Simulation summary

According to BLYP, HfTiCrN₃ (space group #44) has a DOS near E_F (about ±0.2 eV) of 0.369 states/eV per atom, a spin polarization near E_F of -21.69 % and a maximum spin magnetic moment on a single atom of 2.142 μB.

At the DFT-PBEsol level, ordered SrZr₀.₅Ti₀.₅O₃ (space group #87) shows a formation energy from the elements of -3.31 eV/atom.

At the DFT-r2SCAN level, NiCo₂Si₆ (space group #139) (-1.2% biaxial strain in the (001) plane) shows a mean atomic volume of 12.5 A^3/atom.

According to DFT-HSE06, ScAlBN3 (space group P3m1) (on the lattice of GaAlBN3) has a computed band-gap energy of 3.44 eV.

At the rev-vdW-DF2 level, AlWZr₂N₄ (space group #8) shows a mean atomic volume of 11.2 A^3/atom.

At the MACE-MPA-0 (machine-learned potential) level, Cu₂CoTi (space group #47) shows a mean atomic volume of 12.8 A^3/atom.

According to DFT-PBEsol, W4MoN5 (space group P-6m2) (+1% uniaxial strain along [0001]) has an average strain perpendicular to the loading direction of -0.297 %.

At the DFT-PBEsol level, ThSbTe (space group P4/nmm) shows a formation energy from the elements of -1.07 eV/atom.